DFT results

PBEsol gives monoclinic Fe2Ni (space group C2/m, no. 12) (+1% (001) biaxial strain) a first-shell Fe bond distance (max.) of 2.557 Å and a lattice strain Δd/d_0 of the (001) planes of -1.161 %.